Simulation summary

r2SCAN + Landauer transport run on the bcc W(110) / B20 CoSi(001) junction, listed from the bottom up, matched at 8:3 surface cells, strained by up to 1.9%, each crystal's close-packed rows turned from the last one's by 10° (remark: this method missed its lab check on sharp joins of pure metals; an idealized interface; sensitive to the cell, as the crystal has few channels) finished: specific resistance = 26.7 fΩ m², mean electron reflection probability (incident from the lower W) = 96.5 %, mean electron reflection probability (incident from the upper CoSi) = 55.5 %, Landauer conductance per area = 0.02842 ×10¹⁵ S/m²
transition-state theory on HSE06-D3(BJ)//r2SCAN+rVV10 run on Ge(001)-(2×1) with all other surface sites capped by H, reaction PH3(g) → PH2* + H* (dissociative adsorption; PH2 goes to the Ge atom and H to the Sn atom) at the two atoms of one dimer (bare Ge and bare Sn), in-plane supercell area 2.56 nm² (remark: r2SCAN+rVV10 missed its lab check on barriers) finished: log10 of the rate of crossing the barrier in s⁻¹ (from the gas at 1 Torr, per free site, 300 °C) = 2.2, log10 of the rate of crossing the barrier in s⁻¹ (from the gas at 1 Torr, per free site, 400 °C) = 2.2, log10 of the rate of crossing the barrier in s⁻¹ (from the gas at 1 Torr, per free site, 500 °C) = 2.2, log10 of the rate constant of crossing the barrier in s⁻¹ (from the adsorbed state, 300 °C) = 3.3, log10 of the rate constant of crossing the barrier in s⁻¹ (from the adsorbed state, 400 °C) = 4.6, log10 of the rate constant of crossing the barrier in s⁻¹ (from the adsorbed state, 500 °C) = 5.6